Calculated properties

[r2SCAN+SOC] ordered Sr0.2Ca0.8Ag (space group P4/mmm), (001) biaxial strain, ε = -1%: N(E) within ~0.2 eV of E_F = 0.686 states/eV per atom
[BEEF-vdW] ZrPt8 (space group I4/mmm): N(E) within ~0.2 eV of E_F = 0.990 states/eV per atom